Computed values

[optB88-vdW] gallium orthoborate [R-3c], at the lattice parameters of InBO3: calculated min. direct gap = 1.686 eV
[SevenNet-l3i5 (machine-learned potential)] ErAgOS [I-4m2] (remark: without LO-TO splitting): highest phonon wavenumber at q = 0 (without LO–TO splitting) = 403 cm^-1
[MACE-MPA-0 (machine-learned potential)] NaCuO [P4/mmm]: G_VRH = 34.45 GPa, E_Hill = 85.76 GPa, maximum phonon frequency at Γ (simulation cell) = 715.8 cm^-1
[GGA-PBE] niobyl arsenate [P4/nmm], uniaxial strain ε = -1% along [110]: mean transverse normal strain = 0.409 %